Calculated properties

formula & space group & system & method & remark & N(E) within ~0.4 eV of EF [states/eV per atom] \\
\hline
ordered Hf0.5Zr1.5S3 & C2/m & C substitutional on S (CS) (site 2 of 2), substitution level 1/18 & GFN1-xTB (tight binding) & doubtful: the cells may differ in a second way, such as a distortion that only some of them made, so their differences needn't come from the stated change & 1.780 \\
Zr2CoAl8 & P4/mmm & neutral Al vacancy (site 2 of 3), 33-atom cell & PBEsol & - & 0.366 \\
PtI3 & P321 & - & PBEsol & - & 0.749 \\
Cu2Ni4Pd & Cm & - & r2SCAN & doubtful: two programs disagree under PBEsol & 0.995 \\
NiAs-type TiS & - & Cl substitutional on S (ClS), substitution level 1/18 & PBEsol & - & 0.568 \\
TaNbSe8 & P422 & S substituting for Se, 6.25% S & r2SCAN & doubtful: the cells may differ in a second way, such as a distortion that only some of them made, so their differences needn't come from the stated change & 0.253 \\
Hf3Zr3IrSb2 & P31m & neutral Hf vacancy (VHf), 27-atom supercell & r2SCAN & - & 0.699 \\
V3TeSe & Cmcm & - & LDA & - & 0.798 \\